Computed values

When SrLaAgS3 (space group Cmcm) is calculated with r²SCAN + spin-orbit coupling, the SOC-induced valence-band spin splitting is 0.00 meV, the valence-band spin-splitting strength α_v is 0.00 eV Å, the spin splitting of the conduction band is 0.00 meV and the spin-splitting strength α in the conduction band is 0.00 eV Å.
When Sc2RuAl3 (space group R-3m) is calculated with DFT (r2SCAN), the B_0 is 122 GPa.
We ran r²SCAN+rVV10 on Rb2Ca3Br8 (space group C2/m) and found that its elastic tensor component C11 is 21.9 GPa, its elastic tensor component C12 is 9.4 GPa, its elastic tensor component C13 is 12.5 GPa, its elastic tensor component C22 is 23.0 GPa, its elastic tensor component C23 is 13.6 GPa and its elastic tensor component C33 is 27.5 GPa.
When LaIr2P (space group Cmcm) is calculated with DFT (r2SCAN) (remark: metallic, and in good metals electrons carry most of the heat), the bulk modulus divided by modulus of rigidity is 2.28, the longitudinal wave velocity is 4.78 km/s, the transverse acoustic velocity is 2.51 km/s, the average acoustic velocity is 2.81 km/s, the Debye temperature is 317 K and the minimum lattice contribution to the thermal conductivity is 0.78 W/(m·K).